Calculated properties

We ran r2SCAN on rhombohedral Ho$_6$RuO$_{12}$ (No. 148) and found that its density is 8.51 g cm⁻³ and its energy relative to the most stable decomposition products is 14 meV/atom. We ran r2SCAN on orthorhombic CsTlP$_2$S$_6$ (No. 44) and found that its density is 3.41 g cm⁻³, its energy relative to the most stable decomposition products is 6 meV/atom and its cohesive energy per atom is 3.35 eV atom⁻¹. When orthorhombic WMoN (No. 57) is calculated with r2SCAN, the density is 13.56 g cm⁻³, the energy relative to the most stable decomposition products is 74 meV/atom, the cohesive energy per atom is 6.42 eV atom⁻¹ and the N(E$_F$) is 0.38 per eV per atom. We ran r2SCAN on cubic NbRuSn (No. 216) and found that its density is 8.76 g cm⁻³, its energy relative to the most stable decomposition products is 145 meV/atom, its cohesive energy per atom is 5.52 eV atom⁻¹ and its N(E$_F$) is 1.52 per eV per atom. We ran r2SCAN on cubic Sc$_4$As$_3$Se (No. 221) and found that its density is 4.92 g cm⁻³, its energy relative to the most stable decomposition products is 8 meV/atom, its cohesive energy per atom is 5.10 eV atom⁻¹ and its N(E$_F$) is 0.24 per eV per atom. When cubic LiNbRhIn (No. 216) is calculated with r2SCAN+rVV10, the density is 8.47 g cm⁻³ and the cohesive energy per atom is 4.66 eV atom⁻¹. When tetragonal Pd$_5$GeSb (No. 123) is calculated with vdW-DF-cx, the density is 10.76 g cm⁻³, the energy relative to the most stable decomposition products is 27 meV/atom and the N(E$_F$) is 0.40 per eV per atom. We ran vdW-DF3-opt2 on monoclinic HfTe$_4$ (No. 11) and found that its density is 7.06 g cm⁻³ and its energy relative to the most stable decomposition products is 28 meV/atom. We ran SCAN on ZnSn2TeO8 (C2/m) and found that its density is 6.63 g cm⁻³. We ran vdW-DF3-opt2 on LiNdTe5Se (Pmmn) and found that its density is 6.15 g cm⁻³, its energy relative to the most stable decomposition products is 64 meV/atom and its N(E$_F$) is 0.31 per eV per atom. When tetragonal Sm$_2$IrO$_6$ (No. 88) is calculated with r2SCAN, the density is 7.89 g cm⁻³, the energy relative to the most stable decomposition products is 90 meV/atom and the N(E$_F$) is 0.00 per eV per atom. When monoclinic Ag$_4$NiMnAl$_2$O$_8$ (No. 10) is calculated with r2SCAN+U, the density is 6.63 g cm⁻³ and the energy relative to the most stable decomposition products is 6 meV/atom. When Cu3Co2AlO6 (P63/mcm) is calculated with r2SCAN+U, the density is 6.05 g cm⁻³ and the energy relative to the most stable decomposition products is -5 meV/atom. We ran r2SCAN+U on triclinic NaMo$_2$O$_4$ (No. 2) and found that its density is 4.87 g cm⁻³ and its energy relative to the most stable decomposition products is 89 meV/atom. We ran r2SCAN on monoclinic KTlRe$_2$O$_8$ (No. 4) and found that its density is 5.56 g cm⁻³, its energy relative to the most stable decomposition products is 24 meV/atom and its cohesive energy per atom is 5.23 eV atom⁻¹. When tetragonal Mo$_4$TcSiB$_2$ (No. 140) is calculated with r2SCAN, the density is 8.91 g cm⁻³, the energy relative to the most stable decomposition products is 29 meV/atom, the cohesive energy per atom is 6.13 eV atom⁻¹ and the N(E$_F$) is 0.68 per eV per atom. When tetragonal Zr$_2$Nb$_2$In (No. 129) is calculated with PBEsol, the density is 7.97 g cm⁻³ and the N(E$_F$) is 0.95 per eV per atom. We ran r2SCAN+rVV10 on tetragonal CsBa$_2$Bi$_4$O$_{12}$ (No. 123) and found that its density is 7.79 g cm⁻³, its cohesive energy per atom is 4.20 eV atom⁻¹ and its N(E$_F$) is 0.052 per eV per atom. We ran r2SCAN on monoclinic MoO$_2$ (No. 14) and found that its density is 6.47 g cm⁻³, its energy relative to the most stable decomposition products is -56 meV/atom, its cohesive energy per atom is 5.88 eV atom⁻¹ and its N(E$_F$) is 0.16 per eV per atom. In experiments on it, the density is 6.47 g/cm³ (given as specific gravity) and the cohesive energy is 6 eV per atom (heat of atomization of crystalline solid). When tetragonal La$_2$NiH$_6$ (No. 139) is calculated with HSE06, the density is 6.05 g cm⁻³. When monoclinic Ca(IO$_3$)$_2$ (No. 4) is calculated with r2SCAN+rVV10, the density is 4.64 g cm⁻³, the energy relative to the most stable decomposition products is 22 meV/atom and the cohesive energy per atom is 3.63 eV atom⁻¹. As measured, Ca(IO3)2 (lautarite, P21/c) has a density of 4.588 g/cm³ (calculated from cell, X-ray cell). When Bi2Pt2O7 (Fd-3m) is calculated with r2SCAN, the density is 10.79 g cm⁻³, the energy relative to the most stable decomposition products is 11 meV/atom and the cohesive energy per atom is 4.23 eV atom⁻¹. We ran r2SCAN on rhombohedral CrTiO$_3$ (No. 148) and found that its density is 4.88 g cm⁻³ and its cohesive energy per atom is 6.13 eV atom⁻¹. We ran r2SCAN+rVV10 on K2Te2 (Pbam) and found that its density is 3.96 g cm⁻³, its energy relative to the most stable decomposition products is 21 meV/atom and its cohesive energy per atom is 2.71 eV atom⁻¹. When hexagonal LaAlTeO$_6$ (No. 188) is calculated with r2SCAN, the density is 5.56 g cm⁻³, the energy relative to the most stable decomposition products is -30 meV/atom and the cohesive energy per atom is 5.57 eV atom⁻¹. When tetragonal CmScRh$_2$ (No. 123) is calculated with r2SCAN, the density is 11.12 g cm⁻³, the energy relative to the most stable decomposition products is 52 meV/atom, the cohesive energy per atom is 5.54 eV atom⁻¹ and the N(E$_F$) is 0.41 per eV per atom. When tetragonal V$_2$B (No. 136) is calculated with r2SCAN, the density is 5.22 g cm⁻³, the energy relative to the most stable decomposition products is 487 meV/atom, the cohesive energy per atom is 5.35 eV atom⁻¹ and the N(E$_F$) is 0.61 per eV per atom. When orthorhombic Ac$_2$Cu$_2$O$_5$ (No. 46) is calculated with r2SCAN+U, the density is 8.63 g cm⁻³ and the energy relative to the most stable decomposition products is 48 meV/atom. When tetragonal Ta$_2$W$_3$Si$_{10}$ (No. 139) is calculated with r2SCAN+rVV10, the density is 9.62 g cm⁻³, the energy relative to the most stable decomposition products is 31 meV/atom, the cohesive energy per atom is 6.37 eV atom⁻¹ and the N(E$_F$) is 0.18 per eV per atom. We ran r2SCAN+U on NiAs-type MnO and found that its density is 5.34 g cm⁻³ and its energy relative to the most stable decomposition products is 106 meV/atom. Measurements on MnO (manganosite, Fm-3m) find a density of 5.36 g/cm³. When tetragonal MgGa$_2$GeSb$_4$ (No. 121) is calculated with r2SCAN+rVV10, the density is 5.05 g cm⁻³, the energy relative to the most stable decomposition products is 57 meV/atom and the cohesive energy per atom is 3.04 eV atom⁻¹. We ran r2SCAN+rVV10 on rhombohedral Sn$_2$SbSe (No. 166) and found that its density is 6.65 g cm⁻³, its energy relative to the most stable decomposition products is 83 meV/atom, its cohesive energy per atom is 3.27 eV atom⁻¹ and its N(E$_F$) is 0.62 per eV per atom.